Calculated properties

Calculations on As on N's site next to Ca on Ga's site in wurtzite GaN (P63mc) (charge 0, spin 1/2, about C3v symmetry, nucleus: Ga with 4 N at 1.92 to 2.02 Å, 5.06 Å from the atom with the most spin, mean of 3 alike) with r2SCAN on HSE06 geometries yield a nuclear quadrupole coupling constant (NQCC) of gallium-69 of 15.5 MHz and an atomic spin population (Voronoi partitioning) of 0.001 electrons. Calculations on Mo on Ga's site in β-Ga2O3 (C2/m) (charge +1, spin 1, on the Ga site with 6 O at a mean 2.00 Å, about C1 symmetry, nucleus: Ga with 4 O at 1.82 to 1.87 Å, 3.36 Å from the atom with the most spin) with DD-PBE0 on HSE06 geometries yield a nuclear quadrupole coupling constant (NQCC) of gallium-69 of 19.7 MHz and an atomic spin population (Voronoi partitioning) of 0.006 electrons.